ZrAg2In [Fm-3m], (110) surface, 4.7 Å film | HISS (remark: doubtful: it includes the strain energy of another functional's geometry) | γ_surf 1.12 J/m^2
SrO3 [Aea2, orthorhombic], (100) face, d_slab = 17.6 Å | LDA | calculated direct gap E_g,dir 2.208 eV
BaSrLa2N2Se2 [Pc] | r2SCAN | enthalpy of formation -1.85 eV/atom
InGa3Al3Sb7 [Imm2, orthorhombic], neutral antisite Al on the Ga sublattice (Al_{Ga}) (site 3 of 3), 28-atom supercell | r2SCAN | avg. 1NN radial relaxation around the defect (+ outward, − inward) 0.009 Å | largest host-atom relaxation distance 0.010 Å
Sr2Ti2AsSbOF2 [I4mm], S substituting for O, 1 in 4 | HSEsol (remark: doubtful: the cells may differ in a second way, such as a distortion that only some of them made, so their differences needn't come from the stated change) | density of states N(E) averaged over approximately E_F ± 0.4 eV 0.116 states/eV per atom
YIrGa [Pnma, orthorhombic], (001) face, d_slab = 3.8 Å | PBEsol | calculated E_gap 0.00 eV
ZrSSe [Pmn21], sheet, 3 layers | HSE06+D3 (remark: doubtful) | VBM depth below vacuum 6.46 eV
Zr3IrGa5 [P-62m, hexagonal], (10-10) face, d_slab = 23.0 Å | BEEF-vdW | density of states N(E) averaged over approximately E_F ± 0.2 eV 0.390 states/eV per atom